[r²SCAN] RhSn2 in I4/mcm, (101) surface, 8.5 Å film: mean distance to the closest neighbouring atom = 2.692 angstrom, slab thickness between the outermost nuclei = 7.034 angstrom, closest atom–atom distance = 2.629 angstrom
[GGA-PBEsol] VTiCN in R3m, P substituting for N (next to 6 Ti), 1 in 8: energy of substitution = 4.11 eV
[HISS] orthorhombic Nb5Si6Ti5 in Amm2, #38: density of states within about 0.4 eV of the Fermi energy = 0.493 states/eV per atom
[r²SCAN] (110)-oriented orthorhombic MgSc3Zn surface in Cmcm, #63, 9.1 Å film: density of states within about 0.2 eV of the Fermi energy = 1.071 states/eV per atom
[GGA-PBEsol] tetragonal CmCdO2 in P4/mmm, #123 (remark: doubtful: the cell and its end members may not have kept one structure): mixing energy relative to CmO and CdO in the Fm-3m structure = 6.704 meV/atom
[r²SCAN] tetragonal CaMgY2 in P4mm, #99, Y_{Mg}⁰ defect, 32-atom cell, from the pure elements: E_f = 0.66 eV
[r2SCAN+rVV10] hexagonal Co2GaHf in P63/mmc, #194: E_form = -0.28 eV/atom
[TM] cubic AlCuGe in F-43m, #216 (remark: doubtful: it includes the strain energy of another functional's geometry): E_form = -0.06 eV/atom
[r²SCAN] CoFeNiO4 in Imma, Pd substituting for Ni, 1 in 4 (remark: doubtful: the cells may be in different spin or electronic states, so their differences needn't come from the stated change): net μ_spin per cell = 24 Bohr magnetons
[WC] hexagonal HSSc in P-6m2, #187: E_form = -1.60 eV/atom
[HSE] (11-20)-oriented rhombohedral HfNi2Si2Ti surface in R3m, #160, 9.9 Å film: calculated E_gap = 0.21 eV
[LAK] cubic MgPtTe in F-43m, #216, V_{Mg}⁰ defect, 24-atom cell: density of states within about 0.4 eV of the Fermi energy = 0.161 states/eV per atom
[TM] (100)-oriented tetragonal AlSc2Si2 surface in P4/mbm, #127, 19.6 Å film (remark: doubtful: it includes the strain energy of another functional's geometry): E_surf = 1.79 J m-2
[GGA-PBEsol] tetragonal neptunium hexaboride (NpB6) in P4/mmm, #123, V_{Np}⁰ defect, 28-atom cell, B-rich: E_f = 1.55 eV
[GGA-PBEsol] cubic AlCl6Cs2Rb in Fm-3m, #225, Sr_{Rb} defect, 1 in 4: energy of substitution = 0.80 eV
[HSE12+SOC] IrRhGe4 in I41/amd, (110) surface, 8.3 Å film: density of states within about 0.2 eV of the Fermi energy = 0.290 states/eV per atom